First-principles data

Q: What does r2SCAN+U give for NaCrHf2F11 (#2)?
A: The local magnetic moment on Cr is 3.13 μ_B.

Q: What does DFT-r2SCAN give for CuZn2Ta2O8 (C2/c)?
A: The effective density of states in the valence band at 300 K is 3.7e+20 per cm³, the separation of the two highest valence bands in the VBM spin channel is 0.09 eV and the energy separation between the spin-up and spin-down valence-band maxima is 0.50 eV.

Task: estimate the DFT-HSE06 result for Ta2TeSe2 (#12).
Answer: theoretical E_g (with SOC) 0.00 eV

Task: estimate the DFT-r2SCAN result for Ba2AuAl4Si3 (#115).
Answer: plasma frequency 3.48 eV, root-mean-square Fermi velocity 6.04 ×10⁵ m/s, bulk resistivity × electron mean free path 27.6 ×10⁻¹⁶ Ω m², ω_p,min 1.41 eV, largest principal value of ω_p 4.15 eV and ρλ along the most favorable axis 20.0 ×10⁻¹⁶ Ω m²

Task: estimate the DFT-r2SCAN result for SrZrPd2Sb2 (#164).
Answer: interband part of Im ε(ω) at a photon energy of 0.5 eV 19, interband part of Im ε(ω) at a photon energy of 0.75 eV 11, interband part of Im ε(ω) at a photon energy of 1 eV 4.9, interband part of Im ε(ω) at a photon energy of 1.25 eV 5.2, interband part of Im ε(ω) at a photon energy of 1.5 eV 11 and interband part of Im ε(ω) at a photon energy of 2 eV 18

Task: estimate the DFT-r2SCAN result for CaRuO4F (#12).
Answer: ΔE_f -1.83 eV/atom

Q: What does r2SCAN+rVV10 give for Sr2LaSe3 (#12)?
A: The first-neighbor distance r(La–Se) is 3.06 Å and the first-neighbor distance r(Sr–Se) is 3.08 Å.

Task: estimate the r2SCAN+U shifted to the HSE06 gap result for Cs2NiPuO6 (#12).
Answer: refractive index n_b at 589 nm 2.03, refractive index at 589 nm nearly normal to the bc plane 2.07 and refractive index at 3° from [001] at a wavelength of 589 nm 3.03